{"compound": "wurtzite OZn", "system": "+4.5% shear strain between [11-20] and [0001]", "method": "DFT-LDA", "average nearest-neighbour interatomic distance [Å]": 1.950, "shortest Zn–neighbor distance in the first coordination shell [Å]": 1.950, "first-shell Zn bond distance (max.) [Å]": 1.957}